An O atom (bonded to 2 In and 2 Zn; 3.13 Å from the defect) at an O vacancy holding one H (charge +1; as H on metal; the missing O was bonded to 2 In, 1 Ga and 1 Zn; nearest metals Ga at 1.6 Å, Zn at 2.0 Å, In at 2.2 Å, In at 2.6 Å and Zn at 3.3 Å) in amorphous InGaZnO4 quenched at 3 K/ps was studied in r2SCAN (remark: not checked against measurements; a learned potential made the glass; without the cell's charged background, about 0.2 eV higher per unit of positive charge; with the core hole its sign may differ), where its initial-state O 1s binding energy relative to the average for oxygen in the defect-free film equals 0.41 eV and its defect-induced initial-state shift in the O 1s binding energy of the same atom equals 0.07 eV.